DFT results

Compound  Space group  Theory  Mean Bader basin volume V$_{Bader}$ of Rh [Å^3]  Mean Bader basin volume V$_{Bader}$ of Pt [Å^3]  Mean Bader basin volume V$_{Bader}$ of Zn [Å^3]
Rh$_{2}$PtZn$_{3}$  #164  DFT (r2SCAN)  16.1  18.4  10.2